{"formula": "tungsten(IV) selenide", "sg": "P6₃mc", "case": "electrons", "xc": "HSE06 + SOC", "maximum S²σ/τ at 300 K [×10¹⁰ W/(m K² s)]": 14, "maximum S²σ/τ at 600 K [×10¹⁰ W/(m K² s)]": 50, "maximum S²σ/τ at 900 K [×10¹⁰ W/(m K² s)]": 86}
{"formula": "PbBi4Te7", "sg": "P-3m1", "case": "holes", "xc": "r2SCAN + SOC", "remark": "The undoped crystal's own electrons and holes change the coefficient by 10 μV/K or more up to 10¹⁹ per cm³ at 300 K, up to 10²⁰ at 600 K and up to 10²⁰ at 900 K, and the second set's often at heavier doping and lower temperature too. Those values hang on the gap, and on giving electrons and holes the same relaxation time. r2SCAN usually makes a gap too narrow. HSE06 gives these bands a gap of 0.07 eV", "thermoelectric power at 900 K and a carrier density of 1e+18 cm⁻³ [μV K⁻¹]": 8, "thermoelectric power at 900 K and a carrier density of 1e+19 cm⁻³ [μV K⁻¹]": 27}
{"formula": "Li₂NbO₃", "sg": "P1̄", "xc": "DFT-r2SCAN", "Nb-4d N(EF) per eV per Nb atom": 0.11, "O-2p N(EF) per eV per O atom": 0.012}
{"formula": "Rb₂Sr₂IrO₆", "sg": "C2/m", "xc": "DFT-r2SCAN", "Ir-site Vzz [×10²¹ V/m²]": 1.17, "iridium electric field gradient (EFG) asymmetry parameter": 0.20, "absolute value of eQV_zz/h at the iridium nucleus [MHz]": 23.1, "frequency of the uppermost Ir NQR line [MHz]": 11.6}
{"formula": "ordered Mg₀.₅Zn₀.₅Mn₂S₄", "sg": "I4̄m2", "xc": "r2SCAN + SOC", "μ_orb of Mn (spins ∥ c) [μ_B]": 0.007, "orbital moment of Mn for a-axis magnetisation [μ_B]": 0.000}
{"formula": "TlAuZrTe3", "sg": "P21/m", "xc": "r2SCAN+rVV10", "thallium electric field gradient (EFG) asymmetry parameter": 0.27, "Au-site Vzz [×10²¹ V/m²]": 3.98, "gold electric field gradient (EFG) asymmetry parameter": 0.59, "absolute value of eQV_zz/h at the gold nucleus [MHz]": 52.6, "frequency of the uppermost Au NQR line [MHz]": 27.8}
{"formula": "CaLa₂YIr", "sg": "P4/mmm", "case": "193Ir Mössbauer spectrum", "xc": "DFT-r2SCAN", "Ir quadrupole splitting [mm/s]": -4.00, "Ir-site Vzz [×10²¹ V/m²]": -26.0, "iridium electric field gradient (EFG) asymmetry parameter": 0.00}
{"formula": "YMn2PN", "sg": "Cmcm", "xc": "r2SCAN + SOC", "orbital moment of Mn for a-axis magnetisation [μ_B]": 0.007, "m_orb(Mn) for M ∥ b [μ_B]": 0.014}
{"formula": "monoclinic hafnium(IV) oxide", "sg": "P2₁/c", "case": "W on the Hf site neighboring the O self-interstitial", "xc": "DFT-HSE06", "remark": "shallow levels aren't counted", "upper limit of the stable charge-state range [e]": 4}
{"formula": "MgZnS2", "sg": "Cm", "xc": "DFT-r2SCAN", "Mg RMS displacement per axis at 0 K [Å]": 0.059, "Zn RMS displacement per axis at 0 K [Å]": 0.048, "S RMS displacement per axis at 0 K [Å]": 0.052}
{"formula": "L-Mg₂NF(001) on a tetragonal Pb₂ZrTiO₆(110) [perovskite (100)] substrate", "xc": "r2SCAN+rVV10 with HSE06 band edges", "remark": "this method missed its lab check", "conduction band offset Ec(Mg₂NF) − Ec(Pb₂ZrTiO₆) [eV]": 0.76}
{"formula": "Ag₆GeO₄(SO₄)", "sg": "I4₁/amd", "case": "at 300 K", "xc": "DFT-r2SCAN", "100 × τ_4ph⁻¹/τ_total⁻¹ for heat-carrying modes": 12, "tunnelling contribution as a percentage of thermal conductivity": 31}
{"formula": "zinc tantalate", "sg": "P4₂/mnm", "case": "Cl on the O site, site 4f at 0.31 0.31 0, in the growth that favours it most", "xc": "r2SCAN with HSE06 band edges", "remark": "further charges may be stable", "E_f(q = +1, EF = E_VBM) [eV]": -1.37}
{"formula": "Co₃Al₂Si", "sg": "P4/mmm", "xc": "r2SCAN + SOC", "magnetic anisotropy constant K [MJ/m³]": -0.044, "magnetocrystalline energy [meV per magnetic atom]": -0.0061}
{"formula": "La2CoIr4As3", "sg": "P-4m2", "xc": "DFT-r2SCAN", "lanthanum electric field gradient (EFG) asymmetry parameter": 0.53}
{"formula": "NpNCl", "sg": "R3̄m", "xc": "r2SCAN+rVV10", "Np atomic magnetic moment μ(Np) [μ_B]": 2.62, "N atomic magnetic moment μ(N) [μ_B]": -0.18}